| formula | case | functional | remark | result |
|---|---|---|---|---|
| amorphous Ga-Zn-O with Ga:Zn = 1:2 | Ga atom (bonded to 4 O; 3.08 Å from the defect) at interstitial H (charge -1; as H on metal; nearest metals Zn at 1.6 Å, Zn at 1.8 Å, Ga at 2.8 Å, Ga at 2.9 Å and Ga at 3.1 Å) | HSE06 on r²SCAN geometries | such values missed their lab check; a learned potential made the glass; usually not the lowest form at this charge | ⁷¹Ga QCC (C_Q) -14.6 MHz |
| amorphous In-Ga-O with In:Ga = 3:1 | Ga atom (bonded to 4 O; 3.39 Å from the defect) at an O vacancy holding one H (charge -1; as H on metal; the missing O was bonded to 2 In and 1 Ga; nearest metals In at 2.0 Å, In at 2.0 Å, In at 3.4 Å, In at 3.4 Å and In at 3.5 Å) | HSE06 on r²SCAN geometries | such values missed their lab check; a learned potential made the glass; metals trap two of the electrons, and in HSE06 such forms are almost never as stable as charge +1; the sign means little, as η is near 1 | ⁷¹Ga QCC (C_Q) -10.0 MHz |
| amorphous InGaZnO4 (a-InGaZnO4) | Ga atom (bonded to 5 O; 3.73 Å from the defect) at an O vacancy (charge +2; the missing O was bonded to 3 In and 1 Zn; nearest metals In at 2.1 Å, Zn at 2.2 Å, In at 2.4 Å, In at 2.9 Å and Ga at 3.0 Å) | LAK on r²SCAN geometries | such values missed their lab check; a learned potential made the glass; the sign means little, as η is near 1 | ⁷¹Ga QCC (C_Q) -22.3 MHz |
| amorphous Ga-Zn oxide (Ga:Zn = 5:1) | Ga atom (bonded to 4 O at 1.85 to 1.97 Å), defect-free, quenched sample 1 | DFT (r2SCAN) | such values missed their lab check; a learned potential made the glass; the sign means little, as η is near 1 | ⁷¹Ga QCC (C_Q) -16.5 MHz; electric-field-gradient (EFG) asymmetry η 0.92 |
| amorphous In-Ga-Zn oxide (In:Ga:Zn = 3:2:1) | Ga atom (bonded to 4 O at 1.83 to 1.96 Å), defect-free, quenched sample 1 | LAK on r²SCAN geometries | such values missed their lab check; a learned potential made the glass | ⁷¹Ga QCC (C_Q) -24.6 MHz |
| amorphous In-Ga-Zn oxide (In:Ga:Zn = 1:3:2) | Ga atom (bonded to 4 O at 1.82 to 1.86 Å) (the lower in coupling of 2 such), defect-free, quenched sample 2 | r²SCAN with semicore states | such values missed their lab check; a learned potential made the glass | ⁷¹Ga QCC (C_Q) -14.1 MHz |
| amorphous In-Ga-Zn oxide (In:Ga:Zn = 1:2:1) | Ga atom (bonded to 4 O at 1.82 to 1.91 Å) (the lower in coupling of 2 such), defect-free, quenched sample 1 | r²SCAN with semicore states | such values missed their lab check; a learned potential made the glass | ⁷¹Ga QCC (C_Q) 23.6 MHz |
| In-Ga-Zn oxide (amorphous, 1:1:2 metal atomic ratio) | Ga atom (bonded to 4 O; 3.11 Å from the defect) at interstitial H (charge -1; as H on metal; nearest metals Ga at 1.6 Å, Zn at 2.1 Å, Ga at 2.6 Å, Zn at 2.7 Å and Ga at 3.1 Å) | DFT (r2SCAN) | such values missed their lab check; a learned potential made the glass; usually not the lowest form at this charge; the sign means little, as η is near 1 | ⁷¹Ga QCC (C_Q) -13.5 MHz; electric-field-gradient (EFG) asymmetry η 0.97 |
| amorphous In-Ga-Zn oxide (In:Ga:Zn = 2:2:1) | Ga atom (bonded to 4 O at 1.83 to 1.93 Å), defect-free, quenched sample 1 | DFT (r2SCAN) | such values missed their lab check; a learned potential made the glass | ⁷¹Ga QCC (C_Q) 19.8 MHz; electric-field-gradient (EFG) asymmetry η 0.72 |
| In-Ga-Zn oxide (amorphous, 2:1:3 metal atomic ratio) | Ga atom (bonded to 5 O and 1 H; to 5 O without the defect; 1.97 Å from the defect) at interstitial H (charge -1; as H on metal; nearest metals Ga at 1.6 Å, Ga at 2.0 Å, Zn at 2.6 Å, Zn at 3.1 Å and In at 3.3 Å) | LAK on r²SCAN geometries | such values missed their lab check; a learned potential made the glass; usually not the lowest form at this charge | ⁷¹Ga QCC (C_Q) 19.3 MHz |
| amorphous In-Ga-Zn oxide (In:Ga:Zn = 4:2:3) | Ga atom (bonded to 4 O at 1.81 to 1.87 Å) (the higher in coupling of 2 such), defect-free, quenched sample 1 | LAK on r²SCAN geometries | such values missed their lab check; a learned potential made the glass | ⁷¹Ga QCC (C_Q) 12.9 MHz |
| In-Ga-Zn oxide (amorphous, 3:1:1 metal atomic ratio) | Ga atom (bonded to 4 O at 1.79 to 1.90 Å) (the lower in coupling of 2 such), pristine structure from quench run 4 | DFT (r2SCAN) | such values missed their lab check; a learned potential made the glass | ⁷¹Ga QCC (C_Q) 17.5 MHz; electric-field-gradient (EFG) asymmetry η 0.68 |
| In-Ga-Zn oxide (amorphous, 5:1:6 metal atomic ratio) | Ga atom (bonded to 4 O at 1.82 to 1.92 Å), pristine structure from quench run 2 | LAK on r²SCAN geometries | such values missed their lab check; a learned potential made the glass | ⁷¹Ga QCC (C_Q) -15.9 MHz |
| amorphous Ga2O3 (a-Ga2O3) | Ga atom (bonded to 4 O and 1 H; to 5 O without the defect; 1.92 Å from the defect) at an O vacancy holding two H (charge +2; as one H on metal and a hydroxyl; the missing O was bonded to 3 Ga; nearest metals Ga at 1.8 Å, Ga at 1.9 Å, Ga at 2.2 Å, Ga at 2.8 Å and Ga at 2.9 Å) | HSE06 on r²SCAN geometries | such values missed their lab check; a learned potential made the glass | ⁷¹Ga QCC (C_Q) 8.7 MHz |
| amorphous In-Ga-O with In:Ga = 1:2 | Ga atom (bonded to 5 O; 2.33 Å from the defect) at interstitial H (charge -1; as a hydroxyl; nearest metals Ga at 2.3 Å, Ga at 2.6 Å, Ga at 2.7 Å, In at 2.8 Å and Ga at 3.1 Å) | HSE06 on r²SCAN geometries | such values missed their lab check; a learned potential made the glass; metals trap two of the electrons, and in HSE06 such forms are almost never as stable as charge +1; includes a lasting rearrangement of the glass | ⁷¹Ga QCC (C_Q) 27.2 MHz |
| amorphous Ga-Zn oxide (Ga:Zn = 2:1) | Ga atom (with a share of the trapped electrons; neighbours O at 1.88, 1.90 and 1.99 Å; nearest metal Ga at 2.40 Å; 3.27 Å from the defect) at an O vacancy holding one H (charge -1; as H on metal; the missing O was bonded to 3 Ga; nearest metals Ga at 1.9 Å, Ga at 1.9 Å, Ga at 2.3 Å, Zn at 3.2 Å and Ga at 3.3 Å) | HSE06 on r²SCAN geometries | such values missed their lab check; a learned potential made the glass; metals trap two of the electrons, and in HSE06 such forms are almost never as stable as charge +1 | ⁷¹Ga QCC (C_Q) 31.2 MHz; electric-field-gradient (EFG) asymmetry η 0.54 |
| amorphous In-Ga-O with In:Ga = 1:1 | Ga atom (bonded to 4 O; 3.65 Å from the defect) at an O vacancy holding two H (charge 0; as two H on metals; the missing O was bonded to 2 In and 1 Ga; nearest metals Ga at 1.9 Å, In at 2.1 Å, In at 2.2 Å, Ga at 3.6 Å and In at 3.7 Å) | DFT (r2SCAN) | such values missed their lab check; a learned potential made the glass | ⁷¹Ga QCC (C_Q) -18.0 MHz; electric-field-gradient (EFG) asymmetry η 0.55 |
| amorphous In-Ga-O with In:Ga = 1:5 | Ga atom (bonded to 4 O; 3.53 Å from the defect) at an O vacancy (charge 0; the missing O was bonded to 3 Ga; nearest metals Ga at 1.5 Å, Ga at 1.8 Å, Ga at 2.1 Å, Ga at 3.2 Å and Ga at 3.5 Å) | LAK on r²SCAN geometries | such values missed their lab check; a learned potential made the glass | ⁷¹Ga QCC (C_Q) -16.8 MHz |
| amorphous In-Ga-Zn oxide (In:Ga:Zn = 1:4:1) | Ga atom (bonded to 4 O; 3.33 Å from the defect) at an O vacancy holding one H (charge -1; as H on metal; the missing O was bonded to 3 Ga; nearest metals Ga at 1.8 Å, Ga at 2.2 Å, Ga at 2.4 Å, Ga at 2.8 Å and Zn at 3.2 Å) | DFT (r2SCAN) | such values missed their lab check; a learned potential made the glass; it may ionize in a larger cell; metals trap two of the electrons, and in HSE06 such forms are almost never as stable as charge +1 | ⁷¹Ga QCC (C_Q) -23.9 MHz; electric-field-gradient (EFG) asymmetry η 0.83 |
| amorphous Ga-Zn-O with Ga:Zn = 1:1 | Ga atom (bonded to 4 O; 3.14 Å from the defect) at an O vacancy (charge +2; the missing O was bonded to 2 Ga and 1 Zn; nearest metals Zn at 2.7 Å, Ga at 2.7 Å, Ga at 3.1 Å, Zn at 3.7 Å and Ga at 3.8 Å) | LAK on r²SCAN geometries | such values missed their lab check; a learned potential made the glass | ⁷¹Ga QCC (C_Q) 12.8 MHz |
| amorphous In-Ga-Zn oxide (In:Ga:Zn = 10:1:1) | Ga atom (bonded to 4 O; 2.74 Å from the defect) at interstitial H (charge +1; as a hydroxyl; nearest metals In at 2.5 Å, In at 2.7 Å, Ga at 2.7 Å, In at 2.8 Å and In at 2.9 Å) | DFT (r2SCAN) | such values missed their lab check; a learned potential made the glass; includes a lasting rearrangement of the glass | ⁷¹Ga QCC (C_Q) -15.1 MHz; electric-field-gradient (EFG) asymmetry η 0.84 |
| amorphous In-Ga-Zn oxide (In:Ga:Zn = 1:3:6) | Ga atom (bonded to 4 O; 3.27 Å from the defect) at interstitial H (charge -1; as H on metal; nearest metals Zn at 1.6 Å, Ga at 2.4 Å, Zn at 2.8 Å, Zn at 2.9 Å and Zn at 3.0 Å) | DFT (r2SCAN) | such values missed their lab check; a learned potential made the glass; usually not the lowest form at this charge | ⁷¹Ga QCC (C_Q) 15.1 MHz; electric-field-gradient (EFG) asymmetry η 0.77 |
| amorphous In-Ga oxide (In:Ga = 2:1) | Ga atom (bonded to 4 O; 2.44 Å from the defect) at interstitial H (charge -1; as a hydroxyl; nearest metals Ga at 2.4 Å, In at 2.4 Å, Ga at 2.4 Å, In at 2.7 Å and Ga at 2.7 Å) | DFT (r2SCAN) | such values missed their lab check; a learned potential made the glass; the structure isn't a minimum in HSE06; metals trap two of the electrons, and in HSE06 such forms are almost never as stable as charge +1 | ⁷¹Ga QCC (C_Q) 29.2 MHz; electric-field-gradient (EFG) asymmetry η 0.64 |
| In-Ga-Zn oxide (amorphous, 2:1:1 metal atomic ratio) | Ga atom (bonded to 4 O; 3.28 Å from the defect) at interstitial H (charge -1; as H on metal; nearest metals Ga at 1.6 Å, In at 2.1 Å, Ga at 2.9 Å, Ga at 3.3 Å and Ga at 3.7 Å) | LAK on r²SCAN geometries | such values missed their lab check; a learned potential made the glass; usually not the lowest form at this charge; includes a lasting rearrangement of the glass | ⁷¹Ga QCC (C_Q) 4.9 MHz |